Formula  Space group  Theory  Result
AlSiS3  P-31m  r2SCAN+rVV10  bulk over shear modulus 1.78; longitudinal sound speed 5.30 km/s; transverse sound speed 3.00 km/s; mean sound speed 3.34 km/s; Debye temperature 369 K; minimum lattice thermal conductivity 0.87 W/(m K)
intermetallic MgNi6Al5  Immm  r²SCAN  width of hyperbolic range 0.00 eV; mean interband ε2 from 800 to 2500 nm 6.6